Computed values

At the ωB97M-V//ωB97X-D3(BJ) level, gaseous YH(NEtMe)2 (name: bis(ethylmethylamido)hydridoyttrium) shows a cation energy change on optimisation from the neutral molecule's geometry (cation isomerises) of -0.68 eV and an anion relaxation energy (E_relaxed − E_neutral geometry) of -0.25 eV. According to r²SCAN ΔSCF on r²SCAN+rVV10 geometries, a surface O atom (bonded to H and Zn, and to Ga of the adsorbate; donating an H bond to O; 0.6 Å above the adsorbate-free surface's top heavy atom; one of 2 alike) beside reacted GaEt3 (split into C4H10Ga (on O) and C2H5 (on Zn)) on hydroxylated wurtzite ZnO(0001), with 5.6 bridging OH per nm² (coverage 0.92 per nm²) (remark: its lab check passed, but had no case like this; the slab has an unscreened polarization field; other products may be lower) has a ΔBE_final(O 1s) vs. substrate peak of 1.15 eV. According to r²SCAN+rVV10, SiMe3Cl adsorbed on bare monoclinic ZrO2(001) (coverage 0.93 per nm², intact) (remark: not checked against measurements; the surface is metastable, as it has a lower form; at best metastable, as a reacted form is lower in r2SCAN+rVV10; a bond of the surface opens) has an adsorption energy, negative when adsorption is favourable of -1.30 eV. According to r²SCAN with HSE06 band edges, an As atom occupying a Zn lattice site in ordered inverse spinel dizinc stannate (space group P4₁22, #91) (on the 4a site with 6 O neighbours at a mean 2.13 Å) (remark: such peaks were too low in GaN) has a luminescence band maximum for radiative capture of a hole by the defect with charge +1 of 0.79 eV.